Calculations on Bi diffusion along the coincidence interface of Cu(111) with Si-terminated 3C-SiC(111) (matched at 13:9 surface cells, rotated by 13.9°, SiC strained by -1.4% and -1.4%) with PBEsol (remark: the same calculation in r2SCAN missed its lab check; an idealized interface) yield a migration energy of the Bi–vacancy pair on Cu sites along [-101] of 1.16 eV and a migration energy of the Bi–vacancy pair on Cu sites along [1-21] of 1.16 eV.